D019 Mn3Sn / rev-vdW-DF2 / calculated Eg 0.00 eV; vs experiment: band gap = 0 eV (a metal, no gap)
PtPdTe3Se (space group Cm, #8) / rVV10 / volume per atom 25.0 A^3/atom
K2Sn2PSb (space group P3m1, #156) / MS2 / calculated Eg 0.24 eV
MnCuGa (space group P6_3/mmc, #194) / GGA-PBEsol / DOS near EF (about ±0.2 eV) 0.580 states/eV per atom / spin polarization ratio near the Fermi energy -32.46 % / G_Hill 72.40 GPa / aggregate Young's modulus Y (VRH) 184.4 GPa / C11 251.6 GPa / C12 103.9 GPa
InBiTa2O8 (space group P-1, #2) / r2SCAN+D3(BJ)-ATM (remark: doubtful: it includes the strain energy of another functional's geometry) / heat of formation -2.52 eV atom⁻¹
VZn3 (space group Cmcm, #63) / PBEsol+SOC / DOS near EF (about ±0.2 eV) 0.603 states/eV per atom / maximum local spin moment 0.668 μB / maximum absolute local orbital moment 0.013 μB
Nb3Ta2Mo (space group Amm2, #38) / HSE / volume per atom 17.4 A^3/atom
Sr2SiSe5 (space group Cm, #8), on the lattice of Ba2SiSe5 / HSE / calculated direct band gap 2.235 eV